{"formula": "LiAlGe", "sg": "F-43m", "xc": "r²SCAN", "net moment [μB/atom]": 0.0}
{"formula": "La2O2(CO3)", "sg": "Ama2, #40", "xc": "r²SCAN", "net moment [μB/atom]": 0.0}
{"formula": "Zn", "sg": "R-3m, #166", "xc": "r²SCAN", "net moment [μB/atom]": 0.0}
{"formula": "Cs2SrCeCl6", "sg": "R-3m, #166", "xc": "r²SCAN", "net moment [μB/atom]": 0.2}
{"formula": "Li4ScRhSn2", "sg": "R3m, #160", "xc": "r²SCAN", "net moment [μB/atom]": 0.0}
{"formula": "YV6Ge6", "sg": "P6/mmm, #191", "xc": "r²SCAN", "net moment [μB/atom]": 0.0}
{"formula": "Fe2SiS4", "sg": "Fd-3m", "xc": "PBE", "net moment [μB/atom]": 0.0}
{"formula": "Cs3Mg2F7", "sg": "I4/mmm", "xc": "HSE06", "net moment [μB/atom]": 0.0}
{"formula": "famatinite Cu3SbS4", "xc": "HSEsol", "net moment [μB/atom]": 0.0}
{"formula": "KCo2P2", "sg": "I4/mmm, #139", "xc": "r²SCAN", "net moment [μB/atom]": 0.0}
{"formula": "U5Sb4", "sg": "P6_3/mcm, #193", "xc": "r2SCAN+rVV10", "remark": "the magnetic order is undecided", "net moment [μB/atom]": 2.0}
{"formula": "BSe", "sg": "R-3m, #166", "xc": "r²SCAN", "net moment [μB/atom]": 0.0}